Computed values

| compound | space group | case | theory | remark | result |
|---|---|---|---|---|---|
| Si–N bond-breaking reaction between HCl and Si(OH)3-NH2 (silicon nitride in the cluster approximation) under aqueous conditions | - | 3 further explicit waters, etchant at 1 mol/L, its parts already together, an alternative to the lowest path found, direct path with no adduct | PBE0-D3(BJ)/SMD//B3LYP-D4 | this method missed its lab check; ωB97M-V's Si-N barriers are far below those from measured etch rates | overall free-energy barrier ΔG‡ (25 °C, largest climb from the reactants or any earlier minimum) 62.2 kJ mol⁻¹ |
| Si3H8* → SiH3SiH2* + SiH3* on Si-terminated C54-TiSi2(111) | - | - | harmonic transition-state theory on rev-vdW-DF2 | this method missed its lab check on barriers; an earlier saddle may be higher; it probably has a faster way to split | decadic logarithm of the forward rate coefficient in s⁻¹ at 200 °C 9.3; decadic logarithm of the forward rate coefficient in s⁻¹ at 300 °C 9.8; decadic logarithm of the forward rate coefficient in s⁻¹ at 400 °C 10.2; lg(k_rev/s⁻¹) at 300 °C, site-normalised, unit coverages 7.2; log10 of the reaction probability per incident gas molecule at 300 °C -1.3 |
| Ba-doped tetragonal (P42/nmc) ZrO2 with Ba on 6.25% of cation sites and compensating vacancies on 3.12% of O sites | - | clamped to the polar phase's (111) plane at +2% biaxial strain, in its own lowest orientation, one quasi-random Zr30Ba2O62 cell | r2SCAN+rVV10 | the tetragonal cell is distorted, and is tetragonal only on average | mean Z* of Ba 2.78 e; mean Z* of Zr 5.39 e; mean Z* of O -2.70 e |
| a-InGaZnO4 (cooling rate 3 K/ps) | - | O atom (bonded to 1 In and 3 Ga; 2.74 Å from the defect) at an O vacancy holding two H (charge +2; as one H on metal and a hydroxyl; the missing O was bonded to 3 In and 1 Zn; nearest metals In at 2.1 Å, In at 2.1 Å, In at 2.6 Å, Zn at 2.7 Å and Ga at 3.2 Å) | HSE06 on r2SCAN geometries | such values missed their lab check; a learned potential made the glass | ¹⁷O quadrupole coupling C_Q (eQV_zz/h) 1.97 MHz |
| titanium nitride (TiN) | Fm-3m | step edge parallel to [010] between (100) terraces, unreconstructed, one layer high | r2SCAN+rVV10 on rescaled PBEsol geometries | not checked against measurements; fitted to a few narrow terraces | step-step repulsion strength A (energy per length A/w² at step spacing w) 894 meV Å |
| the reaction MoF6* + B* → MoF5* + BF* on Mo(110) | - | - | r2SCAN+rVV10//rev-vdW-DF2 | this method puts whole depositions too far uphill; an adsorbed state has a lower form, perhaps behind a barrier | reaction energy E_rxn, non-interacting separate adsorbates -2.12 eV |
| bare (0001)-oriented cobalt surface | - | F atom (in F5Mo; bonded to Mo, and to Co of the surface; one of 2 alike) of the adsorbed product of the step MoF6 → MoF5* + F*, coverage 1.19 per nm² | r2SCAN+rVV10 | the product may have lower forms | F-Mo bond distance 1.97 Å; F–Co bond length to the surface 2.06 Å; Δz above the uppermost heavy atom of the adsorbate-free surface 2.2 Å |
| rs-Ga0.75Sc0.25N with 12.5 cation% Y | - | stress-free, one quasi-random Ga30Sc12Y6N48 cell | DFT (LDA) | not checked against measurements | cell length a 4.364 Å |
| F⁻-mediated splitting of SiH2(OH)-Ge(SiH3)3 (SiGe model cluster) at its Si–Ge bond under aqueous conditions | - | 3 further explicit waters, etchant at 1 mol/L, associative path | ωB97M-V/C-PCM//B3LYP-D4 | this method missed its lab check; the change with temperature is unreliable; ωB97M-V's barriers for Ge and SiGe are far above those from measured etch rates | decadic logarithm of the Eyring–Polanyi rate per bond in s⁻¹ at 80 °C with etchant at 1 mol dm⁻³ 4.6 |
| short-circuited Ni(001)/Hf0.5Zr0.5O2(001)/Ni(001) capacitor with the film in the ferroelectric Pca2_1 phase | - | 8 cation planes thick, ordered alloy, fcc Ni strained to fit the film, abrupt single-domain model, polarization counted from cubic fluorite, planes counted from the interface that the polarization points away from | r2SCAN+rVV10 | not checked against measurements | out-of-plane polar offset Δz(cation–anion) at cation plane 2 0.30 Å; out-of-plane polar offset Δz(cation–anion) at cation plane 3 0.31 Å; out-of-plane polar offset Δz(cation–anion) at cation plane 4 0.31 Å; out-of-plane polar offset Δz(cation–anion) at cation plane 5 0.31 Å; out-of-plane polar offset Δz(cation–anion) at cation plane 6 0.32 Å; out-of-plane polar offset Δz(cation–anion) at cation plane 7 0.34 Å |
| substitutional fluorine impurity (F_O) in amorphous In-Ga-Zn-O of composition In:Ga:Zn = 2:1:1 | - | at an O site originally bonded to Ga at 1.83 Å, Ga at 1.88 Å, In at 2.12 Å | HISS | a learned potential made the glass; not checked against measurements; one site in one model | ΔE_rxn of O vacancy filling (½F2 reference, charge 0 → +1, EF = EC, negative when favored) -4.30 eV; ΔE_rxn of O vacancy filling (½F2 reference, charge +2 → +1, EF = EC, negative when favored) -4.28 eV |
| Al2Lu | Fd-3m | Al on Lu's site paired with one Lu vacancy | DFT-PBEsol | not checked against measurements | binding energy Eb for Lu vacancy and Al on Lu's site (positive means attraction) -0.08 eV |
| reaction Ru(C6H6)* → Ru(cyclo[CCHCHCHCHCH])* + H* on Ru/Si-terminated CsCl-type RuSi(110) | - | - | harmonic transition-state theory on optB88-vdW//rev-vdW-DF2 | the same calculation in rev-vdW-DF2 missed its lab check on barriers | decadic logarithm of the forward rate coefficient in s⁻¹ at 200 °C -5.0; decadic logarithm of the forward rate coefficient in s⁻¹ at 300 °C -2.0; decadic logarithm of the forward rate coefficient in s⁻¹ at 400 °C 0.2; lg(k_rev/s⁻¹) at 300 °C, site-normalised, unit coverages 9.6 |
| interfacial C at coincident Cu(111)/w-AlN(0001) (Al-terminated) | - | most stable site, one solute atom per 0.72 nm², matched at 13:9 surface cells, rotated by 13.9°, AlN strained by -2.2% and -2.2% | DFT-r2SCAN | an idealized interface, with no sites tried inside the AlN | distance from the C solute to the nearest Cu atom 1.89 Å; distance from the C solute to the nearest Al atom 2.12 Å; Bader partial charge of the C impurity atom -1.71 e; local magnetic moment of the C solute from Hirshfeld analysis 0.00 μB; Voronoi cell volume of the C solute 8.9 Å^3 |
| wurtzite GaN with Sc on 50% of the cation sites | - | (0001) film at -2% biaxial strain, one quasi-random Ga24Sc24N48 cell | DFT-PBEsol | not checked against measurements | static dielectric constant perpendicular to c at fixed strain 11.42; static k value along c at fixed strain 14.23 |
| hydroxylated m-HfO2(-111) slab with 2.3 singly coordinated and 2.3 bridge-bonded OH groups per nm² of surface | - | Hf atom (in ClHHfO; bonded to O and Cl, and to 2 O of the surface) of the adsorbed product of the step (O)2HfCl2* + H2O → (O)2HfCl(OH)* + HCl (earlier: HfCl4 binds at O-H and loses Cl as HCl, then the grafted group loses Cl as HCl to another O-H), coverage 0.76 per nm² | PBEsol ΔSCF on r2SCAN+rVV10 geometries | not checked against measurements; the product may have lower forms; less sure for a transition metal in a compound | Hf 4f7/2 binding energy shift relative to Hf bonded to 4 Cl in gas-phase HfCl4 -2.48 eV |
| α-quartz silica | - | substitutional nitrogen on the oxygen site paired with substitutional gallium on the silicon site (N_{O}–Ga_{Si}), charge 0, spin 1, about C1 symmetry, nucleus: Ga with 3 O at 1.76 to 1.77 Å and 1 N at 2.00 Å, part of the defect, 2.0 Å from the atom with the most spin | DFT-HSE06 | the isotropic part lacks core polarization | A_iso(⁶⁹Ga) -45.5 MHz; ⁶⁹Ga anisotropic hyperfine parameter b (A∥ = a + 2b) 1.11 MHz |
| Hf2CuGe4 | Cmcm | r2SCAN structure, axes c < a < b | r2SCAN with spin–orbit coupling | - | average Fermi velocity 6.04 ×10⁵ m/s |
| β-Ga2O3 (C2/m) with 8.33% Nb occupancy of the Ga sublattice (N_Nb = 3.2×10²¹ cm⁻³) | - | periodic array of neutral dopants, site beside 6 O, at the undoped r2SCAN lattice, site symmetry m, no spin-orbit coupling | LAK on r2SCAN geometries | not checked against measurements; dopant states pin the Fermi level, so the carrier count is an estimate | EF − EC (rigid-band approximation, undoped host at the same electron concentration) 0.517 eV; electronic density of states at EF from the undoped band structure, rigidly filled with the same number of conduction electrons 9.3e+20 per eV per cm³ |
| gaseous Mo(NtBu)Cl | - | name: (tert-butylimido)chloromolybdenum | ωB97M-V without VV10//ωB97X-D3(BJ) | not checked against measurements | average static electronic dipole polarizability 18.3 Å^3 |
| (0001)-cut slab of B4 (wurtzite, P63mc) ZnO with 6 cationic layers and vacuum on both sides | - | 2×2 cell, with 2 × (F⁻ added on the positive face and H⁺ added on the negative face) per 36 Å² cell | LDA on r2SCAN+rVV10 geometries | not checked against measurements | surface energy σ (mean of both faces, relative to the crystal and free HF at 0 K) 0.37 J m⁻²; relative energy (bulk P63mc wurtzite plus free HF at 0 K set to zero) 69.6 meV per cation |
| surface reaction CH3CHNCH3_ads → CH3CNCH3_ads + H_ads on IrAl(110), Al/Ir termination | - | - | optB88-vdW//rev-vdW-DF2 | not checked against measurements | reaction energy E_rxn, non-interacting separate adsorbates -0.49 eV |
| hexagonal niobium diboride | - | - | rev-vdW-DF2 | not checked against measurements | ΔfG at T = 200 °C within the harmonic approximation -0.731 eV/atom; ΔfG at T = 300 °C within the harmonic approximation -0.729 eV/atom; ΔfG at T = 400 °C within the harmonic approximation -0.727 eV/atom |
| Si(OH)3-SiH3 + HO2⁻ reaction in water (Si–Si bond oxidation, silicon cluster model) | - | 3 further explicit waters, etchant at 1 mol/L, multistep oxidation | ωB97M-V/C-PCM//B3LYP-D4 | this method missed its lab check | overall free-energy barrier ΔG‡ (25 °C, largest climb from the reactants or any earlier minimum) 27.4 kJ mol⁻¹; decadic logarithm of the Eyring–Polanyi rate per bond in s⁻¹ at 25 °C with etchant at 1 mol dm⁻³ 8.0 |